Computed values

According to r2SCAN+rVV10, rhombohedral Al₄C₃(0001)/cubic InSb(111)A has an interface dipole potential of -0.50 eV.

According to r2SCAN+rVV10, cubic Rb₂TeCl₆(111)/hexagonal InN(0001)A has an interface dipole potential of -0.36 eV.

According to r2SCAN+rVV10, tetragonal HfSiS(001)/cubic Cu₃VS₄(100) has an interface dipole potential of -1.11 eV.

At the r2SCAN+rVV10 level, cubic ScAl₃(111)/trigonal GaPO₄(0001) shows an interface dipole potential of 0.64 eV.